DFT results

A Zr atom (in C9H17N2Zr; bonded to 2 N and 5 C, and to O of the surface) of the adsorbed product of the step O-H* + ZrCp(NMe2)3 → O-Zr(C5H5)(NMe2)2* + HNMe2 on hydroxylated α-cristobalite SiO2(101) (single silanols, 4.9 OH/nm²) (coverage 0.61 × 10¹⁴ cm⁻²) was studied in r2SCAN ΔSCF on r2SCAN+rVV10 geometries (remark: its lab check passed, but had no case like this; its calibration, in a metal, may not carry over; the product may have lower forms; less sure for a transition metal in a compound), where its Zr 3d5/2 core-electron binding energy (CEBE) from the adsorbate-free substrate's vacuum level on a scale anchored to one measured line equals 186.42 eV.
Within PBEsol ΔSCF on r2SCAN+rVV10 geometries, a surface Zr atom (bonded to 6 O, and to I of the adsorbate; 1.8 Å below the adsorbate-free surface's top heavy atom; one of 2 alike) beside reacted SiH2I2 (split into SiH2 (on O and Zr), I (on Zr) and I (with no bond to the surface)) on OH-terminated m-ZrO2(-111) (4.5 bridging OH nm⁻²) (coverage 0.75 × 10¹⁴ cm⁻²) (remark: its lab check passed, but had no case like this; its calibration, in a metal, may not carry over; other products may be lower; less sure for a transition metal in a compound) is found to have a Zr 3d5/2 core-electron binding energy (CEBE) from the adsorbate-free substrate's vacuum level on a scale anchored to one measured line of 185.95 eV.